Calculated properties

At the optB88-vdW//r²SCAN+rVV10 level, the reaction HfCp(NMe2)3 → C11H22HfN3* + H* (by C-H scission; HfCp(NMe2)3 = (cyclopentadienyl)tris(dimethylamido)hafnium) at a full inhibitor layer of acetylacetone (enol) (bound by Hacac → C5H7O2* + ½ H2; 2.7 per nm²) on bare Cu(111) (1.48 nm² cell) (remark: not checked against measurements; the inhibitors move aside, over an unknown barrier) shows a TS energy relative to separated reactants of 0.44 eV, an activation energy from the adsorbed state of 1.46 eV and a ΔE_TS, inhibited minus uninhibited surface, each at its best site of 0.98 eV.
At the LAK ΔSCF on r²SCAN geometries level, an In atom (neighbours O at 2.16, 2.18, 2.21, 2.26, 2.35 and 2.39 Å; nearest metal Ga at 3.12 Å; 2.72 Å from the defect) at interstitial H (charge +1; as a hydroxyl; nearest metals Zn at 2.5 Å, Zn at 2.5 Å, In at 2.6 Å, Zn at 2.7 Å and In at 2.7 Å) in amorphous In-Ga-Zn oxide (In:Ga:Zn = 1:1:4) (remark: not checked against measurements; a learned potential made the glass; includes a lasting rearrangement of the glass; without the cell's charged background, about 0.2 eV higher per unit of positive charge) shows an In 3d core-level binding energy shift relative to the In average in the defect-free film of 0.73 eV.
At the transition-state theory on r²SCAN+rVV10 level, acetic acid adsorbed on wurtzite CoO(0001) with 5.7 bridging OH per nm² (a model of cobalt's native oxide) (1.40 nm² cell, gas at 10 Pa) (remark: not checked against measurements) shows a log10 of the equilibrium site occupancy (fraction of sites) by the intact molecule at 250 °C, neglecting reactions of -5.6.
According to transition-state theory on ωB97M-V//r²SCAN+rVV10 with a CCSD(T) cluster correction, the reaction SiCl2(g) + Cl* → SiCl3* (insertion in a surface bond) at a surface Si atom on Cl-terminated Si(001)-(2×1) under −1.5% in-plane strain (lateral cell area of 2.29 nm²) (remark: not checked against measurements) has a lg(k/s⁻¹), adsorbed state → TS, at 800 °C of 8.7.
According to r²SCAN+rVV10, the reaction MoCp2H2 → MoH(C5H5)2* + H* (MoCp2H2 = bis(cyclopentadienyl)dihydridomolybdenum) at a full inhibitor layer of aniline (bound by aniline → C6H6N* + ½ H2; 2.0 per nm²), less one molecule per cell, on clean W(110) (slab cell with a surface area of 1.48 nm²) (remark: an unconfirmed saddle) has a d(Mo–H) of the reacting pair at the TS of 2.27 angstrom and a d(H–W) of the reacting pair at the TS of 1.87 angstrom.
At the ωB97M-V//ωB97X-D3(BJ) level, the gas-phase dissociative ionization e⁻ + RhCp(CO)(NMe3) → Rh(CO)(NMe3)⁺ + Cp + 2 e⁻ (remark: not checked against measurements; a ground state's spin is unsure) shows a thermodynamic threshold energy at 0 K of 9.46 eV.
According to rev-vdW-DF2, an ordered monolayer of the amine C6H7N (R-NH2 → RNH2*, R = phenyl) on clean Co(0001) (coverage 3.81 molecules nm⁻², 2 per surface cell) (remark: not checked against measurements) has a ΔE_rxn per molecule (vs uncoated surface + gas, negative if favourable) of -1.06 eV, a SAM formation energy per area vs the unfunctionalized surface and gas-phase precursor (favorable when negative) of -4.0 eV/nm² and a work function of the unfunctionalized surface of 5.23 eV.
According to LAK on r²SCAN geometries, an O atom (bonded to 1 In, 1 Ga and 1 Zn; to 1 In, 1 Ga and 2 Zn without the defect; 2.38 Å from the defect) at an O vacancy (charge +2; the missing O was bonded to 2 In and 1 Zn; nearest metals In at 2.5 Å, Zn at 2.6 Å, In at 2.7 Å, Ga at 3.3 Å and Ga at 3.6 Å) in amorphous InGaZnO4 of low density (4.75 g/cm³) (remark: such values missed their lab check; a learned potential made the glass; the structure isn't a minimum in HSE06; includes a lasting rearrangement of the glass) has a ¹⁷O QCC (C_Q) of 3.70 MHz.